GGA-PBE run on Rb₂SrSnBr₆ (P2₁/c) finished: volume per atom = 39.3 Å^3/atom